Neutral Hf(Fe) in InFe2Hf3 (space group P4/mmm) (24-atom supercell, referenced to the pure elements) was studied in MS-B86bl (remark: doubtful: it includes the strain energy of another functional's geometry), where its E_form equals 3.1 eV.
Neutral H(i) in Al2Ga2PAs3 (space group Pmm2) (32-atom supercell, referenced to the pure elements) was studied in DFT (PBEsol), where its E_form equals 1.8 eV.
Within optB86b-vdW, neutral Vac(Si) (site 2 of 4) in Ge3Si4 (space group I-4m2) (Ge-rich environment, 28 atoms per supercell) (remark: doubtful: it includes the strain energy of another functional's geometry) is found to have an E_form of 2.7 eV.
Neutral Vac(Cu) (site 3 of 3) in AlCu4Ca2Ge3 (space group P-4m2) (30-atom supercell, referenced to the pure elements) was studied in hybrid DFT (HSE06) (remark: doubtful: it includes the strain energy of another functional's geometry), where its E_form equals 1.0 eV.
Within r2SCAN+rVV10, a neutral V-on-Mo antisite (next to 6 S) in Mo3VS6Se2 (space group Cm) (24-atom cell, from the pure elements) (remark: doubtful: it includes the strain energy of another functional's geometry) is found to have an E_form of -0.2 eV.
Neutral N(i) in Ag3Au (space group I4/mmm) (Au-rich environment, 32 atoms per supercell) was studied in hybrid DFT (HSE06) (remark: doubtful: it includes the strain energy of another functional's geometry), where its E_form equals 4.4 eV.
Neutral Vac(Ca) (3-fold site) in Ca5SbP2 (space group I4/mcm) (32-atom supercell, referenced to the pure elements) was studied in DFT-LDA (remark: doubtful: it includes the strain energy of another functional's geometry), where its E_form equals 2.2 eV.
Within DFT (r2SCAN), neutral Pd(Sb) in PdTi8Si2Sb4 (space group C2) (30-atom supercell, referenced to the pure elements) is found to have an E_form of 1.6 eV.
Within hybrid DFT (HSE06), neutral Sn(Hf) in MoHf2SnS8 (space group C2/m) (24-atom supercell, referenced to the pure elements) (remark: doubtful: it includes the strain energy of another functional's geometry) is found to have an E_form of 4.1 eV.
Within MS-B86bl, a neutral Pt-on-Ga antisite in NbPt6Ga (space group P4/mmm) (32-atom cell, from the pure elements) (remark: doubtful: it includes the strain energy of another functional's geometry) is found to have an E_form of 1.8 eV.
Within DFT (PBEsol), neutral Te(Se) in MnCd4Se4Te (space group I-4) (30-atom supercell, referenced to the pure elements) is found to have an E_form of 0.5 eV.
Within PBEsol+D3, neutral K(i) in Cu3K2CsSb2 (space group R-3m) (32-atom supercell, referenced to the pure elements) (remark: doubtful: it includes the strain energy of another functional's geometry) is found to have an E_form of -0.1 eV.